With HSE06 on r²SCAN geometries, we obtain for an In atom (bonded to 6 O at 2.13 to 2.27 Å) in a-InGaZnO (In:Ga:Zn = 4:2:3) (defect-free, melt-quenched sample 1) (remark: such values missed their lab check, which had only other elements; a learned potential made the glass) a ¹¹⁵In quadrupolar coupling constant C_Q of -124 MHz.
Calculations on the gas-phase dissociative ionization e⁻ + InEt → In + C2H5⁺ + 2 e⁻ with CCSD(T)//ωB97X-D3(BJ) (remark: not checked against measurements) yield a thermochemical threshold at 0 K of 10.05 eV.
With transition-state theory on r²SCAN+rVV10, we obtain for the reaction Si-H* + aniline → Si-NHPh* + H2 on H-terminated Si0.5Ge0.5(100)-(2×1) (one H per dimer atom) (1.22 nm² surface unit cell, gas-phase pressure of 10 Pa) (remark: not checked against measurements; one random arrangement of the alloy) a log10 of the pre-exponential factor for product desorption in s⁻¹ at 250 °C of 12.6 and a log10 of the first-order rate constant for desorption of the gaseous product in s⁻¹ at 250 °C of 13.0.
Calculations on single Pd atom on defective monolayer h-BN (free-standing, single N vacancy) (binding site reached from above the sheet) with r²SCAN+rVV10 (remark: this method missed its lab check) yield a signed height from the midplane of the layer, positive above of 1.52 Å.
Calculations on an Al atom (bonded to 2 O at 1.79 to 1.94 Å and 2 N at 1.87 to 1.89 Å; 2.0 Å from the defect's centre; 0.8 Å into the Al0.25Ga0.75N from the interface at the Ga face (0001) of Al0.25Ga0.75N) at an N vacancy (charge +3; 1.5 Å into the Al0.25Ga0.75N from the interface at the Ga face (0001) of Al0.25Ga0.75N) in a stack of Al2O3-on-Al0.25Ga0.75N heterostructure with (0001) substrate orientation with r²SCAN ΔSCF on HSE06 geometries (remark: atoms' shifts narrowly missed their lab check; one small model of the interface; the glass has partly ordered; includes a wider rearrangement of the stack; atoms move off their sites; the frozen core made Al's shifts 12% off in test molecules; not converged with the cell's size) yield an Al 2p core-level shift (CLS) referenced to the same atom in the defect-free cell of 1.43 eV.
Calculations on the gas-phase reaction Ti(NMe2)4 + H2 → TiH(NMe2)3 + HNMe2 with r²SCAN-D4//PBE0-D3(BJ) (remark: not checked against measurements) yield an enthalpy of activation at 298 K (one step, relative to separated reactants) of 101.5 kJ mol⁻¹.
Calculations on the TiCl2 + F⁻ channel of DEA to gaseous TiFCl2 with r²SCAN-D4//ωB97X-D3(BJ) (remark: not checked against measurements) yield a thermochemical threshold at 0 K of 2.97 eV.
With ωB97M-V/C-PCM//B3LYP-D4, we obtain for the Si–N scission reaction between F⁻ and a water-solvated silicon nitride cluster (Si(NH2)2(OH)-NH2) (plus 3 explicit H2O, etchant conc. 1 M, proceeding associatively) (remark: this method missed its lab check) a G_rel of the reactant complex (RC) at 25 °C, with the infinitely separated reactants set to zero of 20.8 kJ mol⁻¹, a first transition-state free energy referenced to the reactants at infinite separation (silicon–fluorine bond formation, 25 °C) of 64.8 kJ mol⁻¹, a ΔG for forming the first intermediate, an adduct, from the separate reactants at 25 °C of 42.5 kJ mol⁻¹, a Gibbs free energy of the second transition state (H transfer) relative to the separated reactants at 25 °C of 45.7 kJ mol⁻¹, a free energy of intermediate 2 (an adduct) with respect to the isolated reactants at 25 °C of 37.0 kJ mol⁻¹ and a ΔG‡ for Si-N cleavage with H transfer via TS3 measured from the separated reactants at 25 °C of 35.5 kJ mol⁻¹.
Calculations on CaIr3Si7 (R-3c) (DFT-r2SCAN optimised crystal structure) with PBEsol + Boltzmann transport with a constant relaxation time (remark: the same calculation in r2SCAN missed its lab check on Hall coefficients for a constant mean free path) yield a weak-field ordinary Hall coefficient at 295 K with the magnetic field along the a axis of 4.05 ×10⁻¹⁰ m³/C, a 295 K low-field ordinary Hall coefficient (B along c, electrons negative, holes positive) of 8.12 ×10⁻¹⁰ m³/C and an orientation-averaged normal Hall coefficient at 295 K (low field, negative for n-type conduction) of 5.41 ×10⁻¹⁰ m³/C.
Calculations on an ordered monolayer of the phosphonic acid C12H27O3P (R-PO(OH)2 → RPO3H* + ½ H2, R = dodecyl) on bare Ir(111) (4.49 molecules per nm², 2 per cell) with BEEF-vdW on rev-vdW-DF2 geometries (remark: this kind of calculation missed its lab check; such changes were mostly too negative) yield a work function change upon coating of -2.49 eV.
Calculations on the gas-phase reaction MoCl5 + Si(OCH3)(OSiH3)3 → Mo(OSi(OSiH3)3)Cl4 + CH3Cl (second reactant: a molecular model of a methoxy group; surface modeled: silica) with transition-state theory with Eckart tunneling on ωB97M-V//ωB97X-D3(BJ) (remark: not checked against measurements) yield a common logarithm of the high-pressure limiting rate coefficient in cm³ molecule⁻¹ s⁻¹ at 100 °C of -38.3, a common logarithm of the high-pressure limiting rate coefficient in cm³ molecule⁻¹ s⁻¹ at 200 °C of -33.8, a common logarithm of the high-pressure limiting rate coefficient in cm³ molecule⁻¹ s⁻¹ at 300 °C of -30.8 and a common logarithm of the high-pressure limiting rate coefficient in cm³ molecule⁻¹ s⁻¹ at 400 °C of -28.6.
Calculations on interstitial H2 in amorphous In-Zn-O (In:Zn = 1:3) with HISS (remark: a learned potential made the glass; not checked against measurements) yield a standard deviation across sites next to voids of the minimum single-hop activation energy for H2 → M–H + OH (q = 0) of 0.15 eV and a standard deviation σ over sites neighbouring voids of the smallest energy barrier for H2 to reach another site in one jump in the 0 charge state of 0.61 eV.